DFT results

orthorhombic Cs2MgTe2 [Ibam] was studied in r²SCAN+rVV10, where its occupation n_5p per Cs atom equals 6.0, its centre of gravity of the occupied Cs 5p states with respect to the top of the valence band equals -8.42 eV, its occupation n_5s per Te atom equals 1.9, its centre of gravity of the occupied Te 5s states with respect to the top of the valence band equals -9.65 eV, its occupation n_5p per Te atom equals 5.3 and its centre of gravity of the occupied Te 5p states with respect to the top of the valence band equals -1.00 eV.

Within r²SCAN+rVV10, C8H2O3Br2 [P-1] is found to have an E_form of -0.27 eV atom⁻¹.

Within r²SCAN+U+rVV10 shifted to the HSE06 gap, triclinic FeMgMn5O12 [P1] is found to have a calculated absorption onset energy minus bandgap of 0.22 eV, a direct absorption onset at α = 10 μm⁻¹ of 3.78 eV, a 589 nm absorption coefficient due to k-conserving transitions of 0.00 per μm and an ideal solar cell efficiency for a 0.5 μm thick absorber with direct absorption only of 10.7 %.

Within r²SCAN, triclinic AcF8HgK2 [P-1] is found to have a magnetisation μ_0M of 0.056 T.